{"compound": "Ag5Ga2Sn2", "space_group": "P-1", "method": "r2SCAN", "Fermi-level DOS including spin-orbit effects [per eV per atom]": 0.28}
{"compound": "Li4MnH6", "space_group": "#229", "method": "r2SCAN", "average partial charge on lithium by Bader partitioning [e]": 0.88, "average partial charge on manganese by Bader partitioning [e]": 0.46, "average partial charge on hydrogen by Bader partitioning [e]": -0.66}
{"compound": "Mn3FeSe6", "space_group": "#146", "method": "r2SCAN", "first-neighbor distance r(Fe–Se) [angstrom]": 2.53, "first-neighbor distance r(Mn–Se) [angstrom]": 2.54}
{"compound": "Zn3Al13", "space_group": "#38", "method": "r2SCAN", "average Bader volume of Zn [Å3]": 17.1, "average Bader volume of Al [Å3]": 15.4}